Simulation summary

formula; system; theory; remark; C_Q(¹⁷O) [MHz]
amorphous InGaZnO4; "O atom (bonded to 1 Ga and 2 Zn; 2.54 Å from the defect) at interstitial H (charge -1; as H on metal; nearest metals Zn at 1.7 Å, Zn at 1.7 Å, Ga at 2.2 Å, In at 2.8 Å and In at 3.0 Å)"; LAK on r2SCAN geometries; "such values missed their lab check; a learned potential made the glass; usually not the lowest form at this charge"; 3.96